- 4H-SiC, Sc dopant on a Si site, 4H polytype, quasi-cubic (k) Si site, charge -1, no free-carrier scattering, averaged over directions: HSE06 (partly with r2SCAN force constants) + T-matrix and Boltzmann transport (remark: the same calculation in r2SCAN missed its lab check on dopants that give free carriers; the defect's scattering is probably a little low; from a small supercell, whose images affect the defect strongly) critical defect density n_c for a 10% loss of lattice thermal conductivity (LTC) at 300 K 3.5e+18 cm⁻³, critical defect density n_c for a 50% loss of lattice thermal conductivity (LTC) at 300 K 8.3e+19 cm⁻³